DFT results

| Compound | Symmetry | Case | Theory | Remark | Formation energy from the elements [eV/atom] |
|---|---|---|---|---|---|
| MgCoO2 | P4/mmm | - | RPA@r2SCAN | not the ground state | -2.00 |
| MoWCoNi<sub>2</sub>Si<sub>4</sub> | C2, No. 5 | C2-type order, 0% pairs of dissimilar atoms | DFT (PBEsol) | - | -0.16 |
| CoNi2Cu2Al5 | P4mm | - | optB88-vdW | doubtful: it includes the strain energy of another functional's geometry | -0.45 |
| B5PAs3Sb | R3m | - | vdW-DF3-opt1 | doubtful: it includes the strain energy of another functional's geometry | 0.05 |